First-principles data

LAK on r2SCAN geometries gives a Ga atom (bonded to 4 O at 1.81 to 1.87 Å) (the higher in coupling of 2 such) in a-InGaZnO4 (low density, 5.24 g/cc) (defect-free, quenched sample 5) (remark: such values missed their lab check; a learned potential made the glass) a gallium-71 quadrupolar coupling C_Q of 14.9 MHz.